DFT results

r2SCAN+rVV10 predicts that Ga<sub>0.75</sub>Sc<sub>0.25</sub>N (wurtzite), Al content 50% of cation sites (zero stress, one Al<sub>24</sub>Sc<sub>12</sub>Ga<sub>12</sub>N<sub>48</sub> special quasirandom structure (SQS)) (remark: not checked against measurements) has an electromechanical coupling kt² of 12.5 %.
LAK on r2SCAN geometries gives an O atom (bonded to 1 In, 1 Ga and 2 Zn; 2.49 Å from the defect) at an O vacancy holding two H (charge +2; as one H on metal and a hydroxyl; the missing O was bonded to 3 Ga; nearest metals Ga at 1.6 Å, Ga at 2.1 Å, Ga at 2.7 Å, Ga at 2.9 Å and In at 3.4 Å) in amorphous InGaZnO4 (cooled at 3 K/ps) (remark: such values missed their lab check; a learned potential made the glass; includes a lasting rearrangement of the glass) a quadrupole coupling C_Q of ¹⁷O of -3.54 MHz.
r2SCAN predicts that hexagonal gallium nitride in P6<sub>3</sub>mc, No. 186 (wurtzite, (11-22)[-1-123] shear, all other stress components relaxed) has a volume change (at 21% shear strain) of -1.0 %, a volume change (at 24.5% shear strain) of -1.6 %, a volume change (at 28% shear strain) of -2.2 %, a volume change (at 29.8% shear strain) of -2.6 % and a volume change (at 31.5% shear strain) of -3.1 %.
r2SCAN predicts that the W interstitial in gallium arsenide (ground-state structure at each charge state q) has a lowest principal value of the elastic dipole (positive if it expands the crystal) (charge +2, Fermi level at the valence band top) of 5.1 eV, a middle principal value of the elastic dipole (positive if it expands the crystal) (charge +2, Fermi level at the valence band top) of 6.6 eV and a highest principal value of the elastic dipole (positive if it expands the crystal) (charge +2, Fermi level at the valence band top) of 6.6 eV.
scalar-relativistic CCSD(T) gives a free pair of neutral barium atoms (lowest electronic state found, relative to the separated-atom limit) (remark: not checked against measurements) an interaction energy (0.9 Å apart) of 537.2 eV, an interaction energy (1 Å apart) of 362.5 eV, an interaction energy (1.1 Å apart) of 255.3 eV, an interaction energy (1.3 Å apart) of 134.8 eV, an interaction energy (1.4 Å apart) of 99.26 eV and an interaction energy (1.5 Å apart) of 72.22 eV.
rev-vdW-DF2 gives the reaction NbI* + H* → Nb* + HI* on Si-terminated NbSi2(10-12) (remark: this method puts whole depositions too far uphill; the surface itself rearranges) a reaction energy (each species adsorbed separately) of 2.39 eV.
PBEsol ΔSCF on r2SCAN+rVV10 geometries predicts that a surface Al atom (bonded to 6 Ni and 2 Al, and to F and C of the adsorbate; 0.5 Å above the adsorbate-free surface's top heavy atom) beside reacted CF (split into C (on Al and Ni) and F (on Al)) on bare NiAl(110) (coverage 1.08 per nm²) (remark: its lab check passed, but had no case like this; other products may be lower) has a core-level Al 2p3/2 binding-energy shift (relative to the substrate's own line) of 0.37 eV.
r2SCAN-D4//ωB97X-D3(BJ) predicts that the gas-phase ligand-exchange reaction SiH<sub>2</sub>Cl<sub>2</sub> + BH<sub>3</sub> → SiH<sub>3</sub>Cl + BH<sub>2</sub>Cl (remark: not checked against measurements) has a reaction enthalpy at 298 K of -7.3 kJ/mol.
r2SCAN+rVV10 gives a gain peak (mostly the antisymmetric C-H stretch of CH3 bonded to O; the higher in wavenumber of 2 such) in the infrared difference spectrum (after less before, reacting groups only, field normal to the surface, 20 cm-1 line width) of the step O-H* + SiPh(OMe)3 → O-SiPh(OMe)2* + MeOH on amorphous SiO<sub>2</sub> slab bearing 4.1 OH per square nanometer of surface (1.5 nm² supercell) (remark: not checked against measurements; one small patch, and a learned potential made the glass; the product may have lower forms) an infrared intensity gained (per cell, as that of one line of the same height) of 20 km/mol.
r2SCAN gives interstitial Na in amorphous Ta<sub>2</sub>O<sub>5</sub> (for q = +1, averaged over cells with only the lowest-energy site of each counted) (remark: this method missed its lab check; a learned potential made the glass) a distance from Na to its nearest atom of 2.34 Å.
r2SCAN+rVV10 predicts that a surface O atom (bonded to H and 2 Al, and to N of the adsorbate; donating 2 H bonds to O; level with the adsorbate-free surface's top heavy atom) beside intact adsorbed NH on hydroxylated α-Al2O3(0001), with 15.3 bridging OH per nm² (coverage 0.73 per nm²) (remark: at best metastable, as a reacted form is lower) has a bond length O-H of 0.99 Å, a shortest bond length O-Al of 1.91 Å, a longest bond length O-Al of 2.09 Å, a bond length O-N (to the adsorbate) of 1.53 Å and a shortest hydrogen-bond length from H to its acceptor (donated to O) of 1.99 Å.
HSE06 gives C-for-O substitution near the interface of a-SiO<sub>2</sub> capping a-InGaZnO<sub>4</sub> (model 2) (1.7 angstroms inside the SiO<sub>2</sub> (amorphous) from interface 1) (remark: one site in one model; this method missed its lab check) a transition level above valence band of amorphous InGaZnO4 (+2/+1) of 1.82 eV.
r2SCAN-D4/SMD//B3LYP-D4 with no outer waters predicts that the aqueous conversion of [Y(HO2)2(H2O)5]⁺ (distorted tricapped trigonal prismatic, singlet, ligand bound by 2 O and 2 OH, protonated at coordinated O ×2) to [Y(HO2)2(H2O)4]⁺ (dodecahedral, singlet, ligand bound by 2 O and 2 OH, protonated at coordinated O ×2) (balanced by liquid water; ligand, in any protonation state: peroxide) (remark: not checked against measurements) has a standard Gibbs energy change at 25 °C of -10.3 kJ/mol.
r2SCAN+rVV10 + SOC gives single Sn adatom on a freestanding 1T-SnS<sub>2</sub> monolayer (remark: such values missed their lab check) a transition level above valence band (+2/+1) of 0.75 eV, a transition level below conduction band (+2/+1) of 1.21 eV and a transition level relative to the vacuum level (+2/+1) of -6.36 eV.
r2SCAN-D4//ωB97X-D3(BJ) predicts that gaseous BEtCl2 (name: dichloro(ethyl)borane) (remark: this method's mean absolute error is over its lab check's limit) has a vertical ionization energy of 10.63 eV.
r2SCAN+rVV10 predicts that monoclinic ZrO<sub>2</sub> of space group P21/c doped with Y (12.5% of cation sites) and Si (6.25% of cation sites), compensated by vacancies on 3.12% of O sites (zero stress, one Zr<sub>26</sub>Y<sub>4</sub>Si<sub>2</sub>O<sub>62</sub> special quasirandom structure (SQS)) (remark: not checked against measurements; the monoclinic phase is strongly distorted) has a shortest edge of the pseudocubic cell of 5.166 Å, a middle edge of the pseudocubic cell of 5.191 Å and a longest edge of the pseudocubic cell of 5.379 Å.
RPBE//rev-vdW-DF2 gives Mo(110) with adsorbed CH<sub>3</sub>CHO (remark: the same calculation in rev-vdW-DF2 missed its lab check) an adsorption energy (negative if bound) of -1.13 eV and a formation energy (against CH4(g), H2O(g) and H2(g)) of 1.57 eV.
r2SCAN-D4//ωB97X-D3(BJ) gives the gas-phase pre-insertion complex of MoOCl<sub>4</sub> and SiCl<sub>2</sub> leading to MoO(SiCl<sub>3</sub>)Cl<sub>3</sub> (singlet spin state) (remark: not checked against measurements) an enthalpy at 298 K relative to the separated reactants of -38.7 kJ/mol.
ωB97M-V/SMD//B3LYP-D4 with no outer waters predicts that the aqueous conversion of [Zr(NH3)(OH)4(H2O)] (distorted octahedral, singlet) to [Zr(NH3)(OH)4] (trigonal bipyramidal, singlet) (balanced by liquid water) (remark: not checked against measurements) has a standard Gibbs energy change at 25 °C of 6.4 kJ/mol.
LAK + Boltzmann transport with a constant mean free path predicts that orthorhombic B<sub>4</sub>Ta<sub>3</sub> in Immm, No. 71 (relaxed using the r2SCAN functional, a the shortest axis and c the longest) (remark: the same calculation in r2SCAN missed its lab check; a component's sign depends on the scattering that is assumed) has an ordinary weak-field Hall coefficient at 295 K (negative if electron-like) (field along a) of -2.33 ×10⁻¹⁰ m³/C, an ordinary weak-field Hall coefficient at 295 K (negative if electron-like) (field along b) of -0.029 ×10⁻¹⁰ m³/C, an ordinary weak-field Hall coefficient at 295 K (negative if electron-like) (field along c) of -1.93 ×10⁻¹⁰ m³/C and an ordinary weak-field Hall coefficient at 295 K (negative if electron-like) (averaged over directions) of -1.43 ×10⁻¹⁰ m³/C.
r2SCAN gives Si at the coincidence interface of Rh(111) with N-terminated TiN(111) (one solute atom per 1.00 nm², matched at 16:13 surface cells, rotated by 13.9°, TiN strained by -0.4% and -0.4%) (remark: this method missed its lab check; an idealized interface, with no sites tried inside the TiN; the host has moments that may be an artifact) a Rice-Wang change in the work of separation per solute atom (negative if embrittling) (solute on the TiN fracture surface) of 0.02 eV and a change in the work of separation per area (solute on the TiN fracture surface) of 0.00 J/m².
HISS + transition-state theory with a kT/h prefactor gives V_O defect in the interface region of HfO<sub>2</sub> on Si(001) (1.1 Å into the amorphous HfO2 from interface 1, the upper (001) face of Si against HfO2, total charge +1, reaction: H in the O vacancy → the vacancy + H on a nearby anion) (remark: one path at one site in one model; the products have a lower arrangement; not checked against measurements) a log10 of the zero-point-corrected reverse rate per second (at 125 °C) of -1.6 and a log10 of the zero-point-corrected reverse rate per second (at 400 °C) of 4.5.
r2SCAN gives the Σ73 (981)[-111] symmetric tilt grain boundary in fcc Al (remark: not checked against measurements; a lower structure may exist; may depend on the cell's size) a work of separation to the crystal's plain, relaxed faces of 1.79 J/m².
r2SCAN-D4/SMD//B3LYP-D4 gives the aqueous SiCl(OH)<sub>2</sub>-Cl + H2O reaction (Si-Cl cleavage) (3 additional explicit water molecules, pure water, associative mechanism) (remark: this method missed its lab check; the change with temperature is unreliable) a log10 of the Eyring rate per bond in s⁻¹ (80 °C, in pure water) of 6.3 and a log10 of the Eyring rate per bond in s⁻¹ (160 °C, in pure water) of 6.0.